First-principles data

With HISS, we obtain for Fe_i in beta-trisilicon tetranitride in P63/m, #176 (N↑ − N↓ equivalent to 4 μB at q = +2 and 3 μB at q = +1) (remark: this method missed its lab check) a transition level ε(+1/+2) measured from the VBM of 1.88 eV and a transition level ε(+1/+2) measured down from the CBM of 4.74 eV.